First-principles data

[PET-MAD-S 1.6 (machine-learned potential)] LaSrBi in Imm2: polycrystalline shear modulus in the Voigt-Reuss-Hill approximation = 23.03 GPa, Young's modulus (Voigt–Reuss–Hill average) = 57.68 GPa, Poisson's ratio (Hill) = 0.252, longitudinal sound speed in the polycrystalline material = 3.217 km/s, vt (polycrystal) = 1.851 km/s, elastic Debye temperature θD = 185.6 K
[PET-OMat-S (machine-learned potential)] PbGe₇ in Pmm2: mean atomic volume = 26.2 Å3/atom